Hf2TiNiCu2Al3 (Amm2) by r²SCAN → small-sphere absorption in water over the 400–700 nm range 15 μm²/μm³, small-sphere absorption in water over the 700–1350 nm range 4.9 μm²/μm³
HfAsSe (Immm) by r²SCAN → small-sphere absorption in water over the 400–700 nm range 9.5 μm²/μm³, small-sphere absorption in water over the 700–1350 nm range 6.3 μm²/μm³
LaTaNbIr2 (I-4m2) by r²SCAN → small-sphere absorption in water over the 400–700 nm range 14 μm²/μm³, small-sphere absorption in water over the 700–1350 nm range 5.9 μm²/μm³
YCuAu (P-6m2) by r²SCAN → small-sphere absorption in water over the 400–700 nm range 30 μm²/μm³, small-sphere absorption in water over the 700–1350 nm range 3.9 μm²/μm³
Ti3Pd2Al3 (Immm) by r²SCAN → small-sphere absorption in water over the 400–700 nm range 16 μm²/μm³, small-sphere absorption in water over the 700–1350 nm range 4.5 μm²/μm³
Sc2MgRh4Al (P4/mmm) by r²SCAN → small-sphere absorption in water over the 400–700 nm range 21 μm²/μm³, small-sphere absorption in water over the 700–1350 nm range 4.9 μm²/μm³
TaNb2Mo (F-43m) by r²SCAN → small-sphere absorption in water over the 400–700 nm range 12 μm²/μm³, small-sphere absorption in water over the 700–1350 nm range 4.4 μm²/μm³
Ca2CoAl4Ge2 (I4/mmm) by r²SCAN → small-sphere absorption in water over the 400–700 nm range 12 μm²/μm³, small-sphere absorption in water over the 700–1350 nm range 5.1 μm²/μm³
BaCaCuSi3 (Fmmm) by r²SCAN → small-sphere absorption in water over the 400–700 nm range 11 μm²/μm³, small-sphere absorption in water over the 700–1350 nm range 5.4 μm²/μm³
LaPd2P (Cmcm) by r²SCAN → small-sphere absorption in water over the 400–700 nm range 16 μm²/μm³, small-sphere absorption in water over the 700–1350 nm range 9.4 μm²/μm³
Pd4PtAu7 (P-3m1) by r²SCAN → small-sphere absorption in water over the 400–700 nm range 20 μm²/μm³, small-sphere absorption in water over the 700–1350 nm range 3.9 μm²/μm³
Ni2RuSe4 (P-1) by r²SCAN → small-sphere absorption in water over the 400–700 nm range 17 μm²/μm³, small-sphere absorption in water over the 700–1350 nm range 5.5 μm²/μm³